DFT results

According to DFT-PBEsol, Nb$_{2}$Ru$_{2}$CN (space group Imma, orthorhombic) has a heat of formation of -0.52 eV atom⁻¹.